First-principles data

ordered BiTe$_{0.5}$S$_{2.5}$ (Cmcm)
functional: r2SCAN+rVV10
mass density: 4.80 g/cc
decomposition energy ΔE$_d$ (compound minus competing phases): 121 meV per atom
cohesive energy: 3.01 eV atom⁻¹